Computed values

Task: estimate the r2SCAN result for t-phase Hf0.5Zr0.5O2 (P42/nmc) with 3.12% Mg (cation-site basis) and 1.56% compensating O vacancies (O-site basis) (in-plane lattice fixed to the polar phase's (001) plane at +1% biaxial strain, most stable orientation of this phase, one Zr16Hf15MgO63 special quasirandom structure) (remark: the same calculation in r2SCAN+rVV10 missed its lab check; the tetragonal cell is distorted, and is tetragonal only on average).
Answer: ΔE vs. polar Pca21 film 44.8 meV per formula unit

Task: estimate the PBEsol on HSE06 geometries result for vanadium (V, which isn't a vacancy) on C's site in C [Fd-3m] (charge 0, spin 1/2, about D2d symmetry) (remark: not a gapped ground state in this method).
Answer: integrated spin density summed over all C sites 0.16 electrons and integrated spin density summed over all V sites 0.84 electrons